{"compound": "the reaction CH3CH2OH* → CH3CHOH* + H* on Ru(0001) precovered with 1.9 chd per nm²", "system": "1.59 nm² cell, chd: 1,3-cyclohexadiene", "method": "rev-vdW-DF2", "remark": "this method missed its lab check on clean surfaces' barriers", "activation barrier from the adsorbed reactant [eV]": 0.72, "reverse activation barrier from the separately adsorbed products [eV]": 0.93}
{"compound": "reaction Rh(EtCp)(chd)* → Rh(EtCp)* + chd* on Rh(100)", "system": "chd: 1,3-cyclohexadiene", "method": "rev-vdW-DF2", "remark": "this method missed its lab check; the path may rise further; only an estimate, as no saddle converged", "activation barrier from the adsorbed reactant [eV]": 0.19, "energy of the transition state relative to the gas-phase reactant [eV]": -1.67}